DFT results

Q: What does vdW-DF2 give for trigonal ScKTe2 [P-3m1, #164]?
A: The harmonic mean of the directional hole effective masses is 0.314 m0, the Voigt–Reuss–Hill shear modulus is 17.53 GPa, the Hill Young's modulus EH is 43.59 GPa, the single-crystal elastic constant C11 is 56.19 GPa and the single-crystal elastic constant C12 is 18.16 GPa.

Task: estimate the r²SCAN+SOC result for rhombohedral ordered In0.4Ga0.6As0.8Sb0.2 [R3m, #160] ((0001)-plane biaxial strain: +1%).
Answer: theoretical band-gap energy 0.00 eV